DFT results

According to r²SCAN+rVV10, MnCoSe2 [Cm] has a formation energy of -0.5 eV per atom.